Relaxed structures from a DFT study of Mn substituting for Si at the coincidence interface of C54 TiSi2(001) with Ti-terminated TiN(111)

They can include metastable forms and reference structures, such as a clean host or a free molecule. Learned potentials proposed many of the starting structures, and made any amorphous part.

A periodic cell (MnN57Si83Ti118, net moment 2.1 μB), relaxed in r2SCAN with the first 59 atoms held:
259
Lattice="11.873 4.1324 0 2.3153 12.3972 0 -0.4881 -0.3071 22.7451" pbc="T T T"
N 1.489 0.721 18.71
N 5.993 2.881 18.668
N 3.136 3.07 18.7
N 7.623 5.269 18.695
N 4.684 5.479 18.718
N 9.222 7.666 18.739
N 3.45 8.088 18.72
N 10.833 10.036 18.676
N 7.937 10.29 18.726
N 2.166 10.709 18.737
N 12.441 12.46 18.709
N 9.554 12.662 18.678
N 6.671 12.865 18.701
N 11.152 15.067 18.676
N 10.489 5.062 18.759
N 1.853 5.725 18.753
N 12.097 7.457 18.769
N 6.315 7.886 18.763
N 5.061 10.464 18.775
Ti 6.109 4.567 19.762
Ti 10.93 11.698 19.77
Ti 0.026 -0.016 19.913
Ti 4.564 2.109 19.883
Ti 1.655 2.391 19.912
Ti 8.968 4.285 19.94
Ti 7.717 6.919 19.888
Ti 4.81 7.104 19.927
Ti 12.232 9.164 19.925
Ti 9.324 9.356 19.869
Ti 3.497 9.743 19.923
Ti 8.077 11.992 19.931
Ti 5.141 12.143 19.874
Ti 12.467 14.15 19.894
Ti 9.672 14.332 19.906
Ti 3.227 4.673 19.955
Ti 10.572 6.721 20.025
Ti 1.941 7.447 19.95
Ti 6.492 9.552 20.028
Si 1.203 1.204 22.134
Si 3.486 2.709 22.093
Si 8.522 5.519 22.101
Si 6.182 6.657 22.086
Si 1.659 9.376 22.079
Si 10.833 9.557 22.088
Si 8.543 10.79 22.101
Si 3.856 11.013 22.117
Si 8.488 13.602 22.071
Si 10.798 15.091 22.109
Si 3.765 5.577 22.229
Si 1.316 6.602 22.236
Ti 6.071 3.892 22.257
Ti 1.279 3.96 22.319
Ti 10.782 3.991 22.339
Ti 3.899 8.213 22.34
Ti 8.494 8.15 22.325
Ti 6.212 12.269 22.303
Ti 10.915 12.4 22.256
Si 10.831 6.714 22.496
Si 6.184 9.599 22.482
Ti 5.412 2.236 1.528
Ti 12.552 14.639 1.536
Si 7.852 3.636 1.595
Si 3.071 3.651 1.628
Si 5.358 4.98 1.607
Ti 7.794 6.362 1.614
Si 3.026 9.089 1.638
Ti 10.176 10.503 1.597
Si 3.06 11.878 1.624
Si 7.84 11.854 1.647
Si 12.602 11.903 1.601
Si 5.342 13.247 1.601
Si 10.106 13.247 1.584
Ti 0.701 2.208 1.717
Si 10.121 5.006 1.688
Ti 3.04 6.369 1.681
Si 5.472 7.748 1.702
Si 10.162 7.757 1.721
Si 7.798 9.099 1.711
Si 12.494 9.106 1.679
Ti 5.385 10.523 1.7
Si 5.479 3.608 3.741
Si 10.206 11.915 3.736
Si 7.719 13.252 3.732
Si 12.481 13.26 3.746
Si 0.652 0.807 3.822
Ti 3.058 2.235 3.757
Si 0.716 3.629 3.794
Si 10.241 3.611 3.774
Si 7.766 4.949 3.78
Si 3.022 4.971 3.786
Ti 5.428 6.335 3.794
Ti 10.185 6.349 3.825
Si 7.831 7.728 3.8
Si 3.074 7.753 3.796
Si 5.386 9.098 3.799
Si 10.145 9.133 3.779
Ti 3.029 10.498 3.786
Ti 7.788 10.508 3.794
Ti 12.543 10.522 3.768
Si 5.442 11.918 3.801
Ti 10.139 14.632 3.752
Si 4.307 1.581 5.88
Si 1.83 2.863 5.903
Si 6.594 2.91 5.92
Ti 4.24 4.287 5.908
Ti 9.006 4.279 5.936
Si 1.875 5.68 5.887
Si 6.657 5.652 5.942
Si 4.197 7.03 5.907
Si 8.937 6.991 5.926
Ti 1.844 8.45 5.908
Ti 6.6 8.397 5.909
Ti 11.343 8.409 5.885
Si 4.251 9.811 5.909
Si 8.988 9.789 5.883
Si 6.559 11.141 5.917
Si 11.315 11.197 5.878
Ti 4.218 12.55 5.946
Ti 8.963 12.566 5.861
Si 11.383 13.971 5.912
Si 11.423 5.656 5.959
Si 13.665 15.297 5.964
Ti 1.888 4.26 7.996
Si 1.794 7.032 7.987
Si 11.305 7.069 8.04
Ti 4.227 8.408 8.024
Ti 8.981 8.398 8.016
Si 11.35 9.818 7.955
Si 8.989 11.137 7.961
Ti 6.585 12.586 7.98
Si 9.024 13.925 8.001
Si 1.935 1.532 8.114
Si 4.22 2.914 8.076
Si 4.233 5.694 8.063
Si 9.04 5.674 8.096
Si 6.554 7.021 8.071
Si 1.925 9.795 8.112
Si 6.683 9.759 8.055
Si 4.207 11.127 8.067
Ti 11.342 12.56 8.079
Si 11.287 15.286 8.107
Ti 6.592 4.286 8.151
Ti 11.417 4.282 8.166
Si 12.405 8.966 9.938
Si 7.818 11.75 9.939
Ti 0.552 2.22 10.142
Ti 5.556 2.195 10.103
Ti 2.805 6.213 10.092
Ti 5.479 10.518 10.139
Ti 10.221 10.5 10.11
Ti 7.751 6.221 10.176
Si 5.729 7.956 10.195
Ti 12.581 14.735 10.196
Si 2.928 3.465 10.338
Si 7.831 3.547 10.332
Si 3.16 8.799 10.3
Mn 7.877 9.216 10.296
Si 3.3 11.822 10.341
Si 5.601 13.272 10.308
Si 10.174 5.024 10.368
Si 5.134 5.21 10.359
Si 10.013 7.868 10.356
Si 12.482 11.999 10.352
Si 10.073 13.084 10.354
Ti 12.192 9.124 12.408
Ti 8.111 11.955 12.408
Ti 4.445 2.153 12.533
Ti 8.984 4.332 12.533
Ti 6.188 4.516 12.537
Ti 3.296 4.791 12.506
Ti 10.593 6.673 12.511
Ti 4.827 7.115 12.465
Ti 1.985 7.433 12.502
Ti 3.552 9.869 12.513
Ti 5.129 12.149 12.542
Ti 9.69 14.376 12.5
Ti -0.088 0.028 12.559
Ti 1.646 2.39 12.568
Ti 7.727 6.982 12.617
Ti 9.349 9.319 12.577
Ti 6.428 9.533 12.558
Ti 10.957 11.753 12.559
Ti 12.557 14.106 12.653
N 2.984 1.418 13.733
N 0.115 1.668 13.741
N 4.625 3.826 13.699
N 1.732 4.07 13.664
N 9.101 6.009 13.747
N 6.217 6.217 13.708
N 3.343 6.449 13.711
N 10.733 8.378 13.708
N 4.932 8.819 13.69
N 2.098 9.059 13.731
N 12.353 10.783 13.677
N 9.447 11.004 13.702
N 6.572 11.223 13.677
N 11.048 13.403 13.748
N 8.174 13.609 13.687
N 7.507 3.602 13.757
N 7.831 8.631 13.756
N 3.651 11.472 13.751
N 12.666 15.789 13.769
Ti 5.98 2.879 14.919
Ti 3.106 3.101 14.94
Ti 4.733 5.495 14.928
Ti 1.842 5.705 14.905
Ti 12.099 7.464 14.93
Ti 3.46 8.113 14.938
Ti 10.848 10.06 14.915
Ti 7.94 10.283 14.936
Ti 5.062 10.491 14.939
Ti 9.554 12.669 14.918
Ti 6.675 12.874 14.917
Ti 1.489 0.715 14.957
Ti 10.476 5.067 14.966
Ti 7.599 5.282 14.951
Ti 9.221 7.682 14.968
Ti 6.325 7.888 14.959
Ti 2.194 10.716 14.972
Ti 12.458 12.442 14.952
Ti 11.171 15.062 14.968
N -0.012 -0.006 16.243
N 4.483 2.15 16.2
N 1.606 2.385 16.227
N 8.989 4.344 16.229
N 6.096 4.551 16.204
N 3.217 4.772 16.206
N 10.61 6.728 16.233
N 7.721 6.947 16.231
N 4.83 7.161 16.222
N 1.96 7.375 16.214
N 12.222 9.12 16.21
N 9.333 9.331 16.22
N 6.445 9.547 16.23
N 3.573 9.767 16.235
N 10.942 11.721 16.202
N 8.054 11.941 16.206
N 5.185 12.156 16.22
N 12.566 14.121 16.23
N 9.671 14.329 16.207
Ti 2.985 1.429 17.49
Ti 0.115 1.662 17.53
Ti 7.49 3.61 17.467
Ti 4.591 3.828 17.469
Ti 1.725 4.048 17.512
Ti 9.107 6.002 17.518
Ti 6.206 6.227 17.483
Ti 3.335 6.427 17.501
Ti 10.726 8.383 17.506
Ti 7.818 8.603 17.524
Ti 4.951 8.831 17.533
Ti 2.059 9.043 17.502
Ti 12.338 10.777 17.475
Ti 9.438 10.983 17.464
Ti 6.563 11.206 17.512
Ti 3.684 11.437 17.499
Ti 11.061 13.393 17.472
Ti 8.184 13.605 17.471
Ti 12.683 15.791 17.521

A periodic cell (MnN57Si83Ti118, net moment 2.1 μB), relaxed in r2SCAN with the first 59 atoms held:
259
Lattice="11.873 4.1324 0 2.3153 12.3972 0 -0.4881 -0.3071 22.7451" pbc="T T T"
N 1.489 0.721 18.71
N 5.993 2.881 18.668
N 3.136 3.07 18.7
N 7.623 5.269 18.695
N 4.684 5.479 18.718
N 9.222 7.666 18.739
N 3.45 8.088 18.72
N 10.833 10.036 18.676
N 7.937 10.29 18.726
N 2.166 10.709 18.737
N 12.441 12.46 18.709
N 9.554 12.662 18.678
N 6.671 12.865 18.701
N 11.152 15.067 18.676
N 10.489 5.062 18.759
N 1.853 5.725 18.753
N 12.097 7.457 18.769
N 6.315 7.886 18.763
N 5.061 10.464 18.775
Ti 6.109 4.567 19.762
Ti 10.93 11.698 19.77
Ti 0.026 -0.016 19.913
Ti 4.564 2.109 19.883
Ti 1.655 2.391 19.912
Ti 8.968 4.285 19.94
Ti 7.717 6.919 19.888
Ti 4.81 7.104 19.927
Ti 12.232 9.164 19.925
Ti 9.324 9.356 19.869
Ti 3.497 9.743 19.923
Ti 8.077 11.992 19.931
Ti 5.141 12.143 19.874
Ti 12.467 14.15 19.894
Ti 9.672 14.332 19.906
Ti 3.227 4.673 19.955
Ti 10.572 6.721 20.025
Ti 1.941 7.447 19.95
Ti 6.492 9.552 20.028
Si 1.203 1.204 22.134
Si 3.486 2.709 22.093
Si 8.522 5.519 22.101
Si 6.182 6.657 22.086
Si 1.659 9.376 22.079
Si 10.833 9.557 22.088
Si 8.543 10.79 22.101
Si 3.856 11.013 22.117
Si 8.488 13.602 22.071
Si 10.798 15.091 22.109
Si 3.765 5.577 22.229
Si 1.316 6.602 22.236
Ti 6.071 3.892 22.257
Ti 1.279 3.96 22.319
Ti 10.782 3.991 22.339
Ti 3.899 8.213 22.34
Ti 8.494 8.15 22.325
Ti 6.212 12.269 22.303
Ti 10.915 12.4 22.256
Si 10.831 6.714 22.496
Si 6.184 9.599 22.482
Ti 5.441 2.28 1.523
Ti 12.581 14.684 1.535
Si 3.102 3.697 1.621
Si 7.885 3.685 1.589
Si 5.389 5.026 1.607
Ti 7.827 6.409 1.619
Si 3.057 9.14 1.638
Ti 10.207 10.548 1.601
Si 3.088 11.926 1.625
Si 7.871 11.901 1.649
Si 12.634 11.946 1.594
Si 5.369 13.295 1.599
Si 10.134 13.29 1.586
Ti 0.731 2.258 1.72
Si 10.154 5.058 1.694
Ti 3.075 6.416 1.675
Si 5.507 7.8 1.698
Si 10.196 7.806 1.724
Si 7.828 9.149 1.718
Si 12.525 9.152 1.686
Ti 5.417 10.572 1.705
Si 5.538 3.666 3.727
Si 10.269 11.966 3.74
Si 7.773 13.31 3.722
Si 12.534 13.317 3.738
Ti 10.194 14.688 3.747
Si 0.703 0.862 3.831
Ti 3.111 2.29 3.752
Si 0.765 3.692 3.797
Si 10.289 3.671 3.772
Si 3.073 5.026 3.774
Si 7.819 5.008 3.789
Ti 5.488 6.393 3.789
Ti 10.238 6.412 3.837
Si 3.131 7.811 3.779
Si 7.891 7.787 3.814
Si 5.45 9.16 3.807
Si 10.204 9.185 3.794
Ti 3.08 10.555 3.787
Ti 7.851 10.56 3.803
Ti 12.597 10.581 3.766
Si 5.489 11.979 3.804
Ti 9.032 12.649 5.849
Si 4.381 1.676 5.867
Si 1.917 2.959 5.901
Si 6.673 2.997 5.906
Ti 4.32 4.383 5.889
Ti 9.076 4.374 5.945
Si 1.961 5.791 5.861
Si 6.74 5.755 5.946
Si 4.278 7.127 5.888
Ti 1.918 8.545 5.883
Ti 6.674 8.483 5.93
Ti 11.433 8.506 5.91
Si 4.325 9.909 5.908
Si 9.077 9.861 5.909
Si 6.633 11.239 5.903
Si 11.386 11.256 5.898
Si 11.454 14.051 5.9
Si 13.737 15.414 5.948
Si 11.501 5.762 5.968
Si 9.016 7.097 5.966
Ti 4.298 12.661 5.966
Ti 1.98 4.4 7.944
Si 9.101 11.246 7.95
Si 4.334 3.024 8.026
Si 4.369 5.792 8.036
Si 1.896 7.141 7.974
Ti 4.324 8.507 8.007
Si 6.746 9.902 8.027
Si 11.511 9.888 8.042
Ti 6.665 12.669 7.967
Si 9.113 14.005 7.975
Si 2.018 1.712 8.136
Ti 6.703 4.368 8.13
Si 9.129 5.773 8.12
Si 6.649 7.118 8.111
Si 11.389 7.146 8.058
Ti 9.082 8.52 8.112
Si 1.981 9.914 8.055
Si 4.285 11.23 8.074
Ti 11.447 12.643 8.073
Si 11.376 15.375 8.1
Ti 11.512 4.389 8.172
Si 7.955 11.963 9.9
Ti 5.667 2.277 10.094
Si 0.954 4.893 10.103
Ti 3.071 6.492 10.084
Si 3.105 9.119 10.12
Ti 5.593 10.632 10.121
Ti 10.266 10.559 10.124
Ti 0.603 2.237 10.187
Mn 2.998 3.26 10.17
Ti 7.837 6.33 10.2
Ti 12.683 14.822 10.181
Si 7.914 3.632 10.323
Si 4.974 4.838 10.288
Si 5.514 7.997 10.262
Si 10.248 13.193 10.333
Si 10.205 5.083 10.38
Si 10.297 7.966 10.352
Si 7.885 9.21 10.351
Si 3.369 11.861 10.359
Si 12.549 12.088 10.356
Si 5.802 13.24 10.391
Ti 8.057 11.919 12.388
Ti 4.449 2.142 12.536
Ti 8.996 4.33 12.541
Ti 6.181 4.51 12.521
Ti 3.238 4.761 12.477
Ti 10.573 6.664 12.518
Ti 4.834 7.075 12.499
Ti 1.956 7.393 12.506
Ti 12.118 9.071 12.455
Ti 6.428 9.494 12.521
Ti 3.558 9.843 12.468
Ti 9.686 14.373 12.495
Ti -0.088 0.009 12.565
Ti 1.619 2.364 12.592
Ti 9.33 9.301 12.565
Ti 10.941 11.737 12.56
Ti 5.123 12.126 12.553
Ti 12.541 14.081 12.628
Ti 7.715 6.95 12.655
N 2.975 1.404 13.735
N 7.498 3.595 13.748
N 4.605 3.821 13.68
N 1.704 4.05 13.67
N 6.21 6.189 13.724
N 3.325 6.414 13.705
N 10.698 8.356 13.738
N 4.926 8.792 13.682
N 2.093 9.037 13.702
N 12.331 10.758 13.671
N 9.428 10.991 13.697
N 6.556 11.194 13.68
N 3.642 11.441 13.747
N 11.035 13.391 13.743
N 8.168 13.588 13.672
N 0.099 1.649 13.756
N 9.094 5.992 13.767
N 7.82 8.613 13.766
N 12.662 15.77 13.767
Ti 5.968 2.87 14.911
Ti 3.098 3.092 14.933
Ti 4.716 5.473 14.926
Ti 1.826 5.69 14.909
Ti 12.092 7.447 14.947
Ti 3.443 8.088 14.927
Ti 10.835 10.056 14.924
Ti 7.931 10.272 14.933
Ti 5.052 10.466 14.927
Ti 12.446 12.427 14.943
Ti 9.541 12.659 14.912
Ti 6.67 12.863 14.919
Ti 1.485 0.694 14.965
Ti 10.47 5.052 14.973
Ti 7.586 5.265 14.963
Ti 9.213 7.672 14.977
Ti 6.314 7.873 14.962
Ti 2.184 10.69 14.959
Ti 11.166 15.048 14.962
N -0.016 -0.021 16.241
N 4.479 2.141 16.196
N 1.6 2.373 16.229
N 8.984 4.331 16.232
N 6.087 4.541 16.204
N 3.207 4.762 16.206
N 10.602 6.717 16.241
N 7.714 6.938 16.239
N 4.82 7.151 16.22
N 1.953 7.367 16.211
N 12.211 9.112 16.216
N 9.323 9.326 16.222
N 6.438 9.539 16.228
N 3.568 9.754 16.227
N 10.935 11.715 16.2
N 8.049 11.933 16.205
N 5.181 12.142 16.217
N 12.56 14.112 16.225
N 9.664 14.322 16.2
Ti 2.981 1.427 17.49
Ti 0.112 1.657 17.532
Ti 7.487 3.604 17.466
Ti 4.589 3.824 17.468
Ti 1.722 4.044 17.514
Ti 9.104 5.996 17.523
Ti 6.201 6.222 17.485
Ti 3.333 6.423 17.501
Ti 10.722 8.38 17.509
Ti 7.814 8.6 17.526
Ti 4.948 8.827 17.531
Ti 2.057 9.04 17.497
Ti 12.336 10.774 17.476
Ti 9.434 10.981 17.464
Ti 6.559 11.203 17.509
Ti 3.682 11.431 17.498
Ti 11.059 13.389 17.469
Ti 8.182 13.601 17.471
Ti 12.682 15.786 17.52

A periodic cell (MnN57Si83Ti118, net moment 3.5 μB), relaxed in r2SCAN with the first 59 atoms held:
259
Lattice="11.873 4.1324 0 2.3153 12.3972 0 -0.4881 -0.3071 22.7451" pbc="T T T"
N 1.489 0.721 18.71
N 5.993 2.881 18.668
N 3.136 3.07 18.7
N 7.623 5.269 18.695
N 4.684 5.479 18.718
N 9.222 7.666 18.739
N 3.45 8.088 18.72
N 10.833 10.036 18.676
N 7.937 10.29 18.726
N 2.166 10.709 18.737
N 12.441 12.46 18.709
N 9.554 12.662 18.678
N 6.671 12.865 18.701
N 11.152 15.067 18.676
N 10.489 5.062 18.759
N 1.853 5.725 18.753
N 12.097 7.457 18.769
N 6.315 7.886 18.763
N 5.061 10.464 18.775
Ti 6.109 4.567 19.762
Ti 10.93 11.698 19.77
Ti 0.026 -0.016 19.913
Ti 4.564 2.109 19.883
Ti 1.655 2.391 19.912
Ti 8.968 4.285 19.94
Ti 7.717 6.919 19.888
Ti 4.81 7.104 19.927
Ti 12.232 9.164 19.925
Ti 9.324 9.356 19.869
Ti 3.497 9.743 19.923
Ti 8.077 11.992 19.931
Ti 5.141 12.143 19.874
Ti 12.467 14.15 19.894
Ti 9.672 14.332 19.906
Ti 3.227 4.673 19.955
Ti 10.572 6.721 20.025
Ti 1.941 7.447 19.95
Ti 6.492 9.552 20.028
Si 1.203 1.204 22.134
Si 3.486 2.709 22.093
Si 8.522 5.519 22.101
Si 6.182 6.657 22.086
Si 1.659 9.376 22.079
Si 10.833 9.557 22.088
Si 8.543 10.79 22.101
Si 3.856 11.013 22.117
Si 8.488 13.602 22.071
Si 10.798 15.091 22.109
Si 3.765 5.577 22.229
Si 1.316 6.602 22.236
Ti 6.071 3.892 22.257
Ti 1.279 3.96 22.319
Ti 10.782 3.991 22.339
Ti 3.899 8.213 22.34
Ti 8.494 8.15 22.325
Ti 6.212 12.269 22.303
Ti 10.915 12.4 22.256
Si 10.831 6.714 22.496
Si 6.184 9.599 22.482
Ti 5.427 2.268 1.527
Ti 12.565 14.669 1.539
Si 3.088 3.686 1.627
Si 7.869 3.67 1.595
Si 5.374 5.012 1.607
Ti 7.811 6.397 1.62
Si 3.042 9.125 1.639
Ti 10.191 10.535 1.601
Si 3.073 11.914 1.625
Si 7.855 11.887 1.648
Si 12.618 11.932 1.601
Si 5.356 13.285 1.595
Si 10.119 13.276 1.589
Ti 0.716 2.247 1.719
Si 10.138 5.045 1.69
Ti 3.06 6.402 1.683
Si 5.49 7.785 1.704
Si 10.183 7.793 1.725
Si 7.814 9.133 1.716
Si 12.509 9.141 1.685
Ti 5.401 10.556 1.702
Si 5.499 3.651 3.736
Si 10.238 11.951 3.744
Si 7.74 13.298 3.727
Si 0.667 0.854 3.82
Ti 3.074 2.277 3.754
Si 0.733 3.675 3.802
Si 10.251 3.657 3.77
Si 3.041 5.01 3.789
Si 7.782 4.994 3.79
Ti 5.449 6.377 3.793
Ti 10.199 6.398 3.836
Si 3.096 7.803 3.794
Si 7.853 7.774 3.816
Si 5.415 9.144 3.807
Si 10.166 9.172 3.794
Ti 3.05 10.541 3.785
Ti 7.817 10.548 3.8
Ti 12.566 10.565 3.776
Si 5.459 11.961 3.794
Si 12.504 13.299 3.751
Ti 10.159 14.673 3.754
Si 4.336 1.65 5.865
Si 1.871 2.94 5.904
Si 6.622 2.979 5.914
Ti 4.277 4.359 5.911
Ti 9.036 4.358 5.942
Si 1.902 5.736 5.902
Si 4.226 7.091 5.894
Ti 1.863 8.495 5.915
Ti 6.633 8.465 5.934
Ti 11.383 8.483 5.909
Si 4.277 9.879 5.91
Si 9.03 9.854 5.911
Si 6.587 11.225 5.897
Si 11.345 11.226 5.91
Ti 4.243 12.621 5.933
Ti 8.994 12.638 5.855
Si 11.406 14.029 5.913
Si 13.693 15.387 5.931
Si 6.696 5.735 5.951
Si 11.452 5.736 5.962
Si 8.966 7.08 5.963
Ti 1.86 4.332 8.01
Si 4.322 5.772 8.044
Si 1.862 7.048 8.019
Ti 4.262 8.487 8.01
Si 1.907 9.909 8.042
Si 6.686 9.892 8.021
Si 11.377 9.855 8.015
Si 9.001 11.251 7.954
Ti 6.586 12.664 7.97
Si 9.049 13.993 8
Si 1.945 1.605 8.092
Si 4.224 3.002 8.074
Ti 6.627 4.356 8.141
Ti 11.438 4.366 8.148
Si 9.07 5.761 8.115
Si 6.593 7.096 8.123
Si 11.31 7.117 8.054
Ti 9.01 8.508 8.104
Si 4.232 11.218 8.062
Ti 11.38 12.628 8.077
Si 11.302 15.362 8.098
Si 7.865 12.032 9.931
Ti 5.583 2.339 10.1
Ti 0.637 2.353 10.132
Ti 3.166 6.608 10.126
Si 3.074 9.225 10.083
Mn 12.738 9.802 10.055
Ti 10.172 10.645 10.108
Ti 5.564 10.656 10.113
Ti 7.851 6.388 10.207
Ti 12.642 14.876 10.171
Si 2.911 3.629 10.299
Si 7.866 3.67 10.327
Si 5.159 5.054 10.344
Si 5.524 8.028 10.258
Si 10.602 8.172 10.306
Si 7.863 9.199 10.337
Si 3.353 11.903 10.348
Si 10.151 13.233 10.321
Si 5.61 13.39 10.315
Si 10.232 5.126 10.367
Si 12.493 12.24 10.43
Ti 8.079 11.927 12.409
Ti 4.448 2.148 12.524
Ti 9.009 4.339 12.532
Ti 3.275 4.799 12.508
Ti 10.592 6.687 12.485
Ti 4.854 7.072 12.504
Ti 1.955 7.375 12.527
Ti 12.143 9.048 12.457
Ti 9.334 9.293 12.537
Ti 6.43 9.496 12.511
Ti 3.574 9.831 12.459
Ti 5.136 12.139 12.522
Ti 9.692 14.386 12.5
Ti -0.076 0.017 12.558
Ti 1.652 2.368 12.564
Ti 6.195 4.515 12.559
Ti 10.948 11.724 12.555
Ti 12.547 14.079 12.621
Ti 7.721 6.949 12.665
N 2.987 1.409 13.732
N 0.112 1.66 13.727
N 4.617 3.819 13.694
N 1.727 4.048 13.671
N 6.22 6.196 13.742
N 3.336 6.433 13.728
N 10.71 8.363 13.725
N 4.934 8.797 13.685
N 2.098 9.038 13.694
N 12.333 10.746 13.679
N 9.433 10.984 13.692
N 6.562 11.199 13.669
N 3.655 11.443 13.729
N 11.041 13.387 13.732
N 8.174 13.596 13.672
N 7.517 3.596 13.759
N 9.109 5.996 13.759
N 7.827 8.615 13.76
N 12.674 15.772 13.757
Ti 1.489 0.695 14.948
Ti 5.978 2.868 14.918
Ti 3.105 3.095 14.937
Ti 4.724 5.48 14.942
Ti 1.831 5.688 14.917
Ti 12.1 7.441 14.938
Ti 3.448 8.095 14.929
Ti 10.836 10.057 14.919
Ti 7.936 10.273 14.927
Ti 5.062 10.478 14.92
Ti 12.452 12.428 14.943
Ti 9.552 12.659 14.91
Ti 6.675 12.865 14.906
Ti 10.48 5.057 14.962
Ti 7.6 5.265 14.971
Ti 9.225 7.675 14.967
Ti 6.321 7.877 14.968
Ti 2.19 10.693 14.952
Ti 11.178 15.05 14.959
N -0.009 -0.019 16.234
N 4.483 2.14 16.196
N 1.604 2.373 16.223
N 8.994 4.332 16.23
N 6.095 4.541 16.209
N 3.211 4.762 16.211
N 10.608 6.719 16.235
N 7.721 6.941 16.239
N 4.825 7.155 16.226
N 1.956 7.368 16.211
N 12.214 9.11 16.214
N 9.326 9.326 16.219
N 6.442 9.544 16.226
N 3.573 9.759 16.223
N 10.938 11.714 16.2
N 8.052 11.935 16.2
N 5.184 12.145 16.212
N 12.567 14.112 16.223
N 9.671 14.321 16.199
Ti 2.983 1.426 17.485
Ti 0.115 1.657 17.528
Ti 7.491 3.604 17.467
Ti 4.592 3.823 17.471
Ti 1.723 4.043 17.516
Ti 9.108 5.997 17.521
Ti 6.205 6.223 17.489
Ti 3.334 6.425 17.502
Ti 10.724 8.38 17.507
Ti 7.817 8.601 17.524
Ti 4.949 8.829 17.53
Ti 2.058 9.041 17.498
Ti 12.337 10.775 17.477
Ti 9.436 10.981 17.463
Ti 6.56 11.203 17.508
Ti 3.683 11.432 17.496
Ti 11.062 13.39 17.467
Ti 8.183 13.6 17.471
Ti 12.685 15.786 17.517
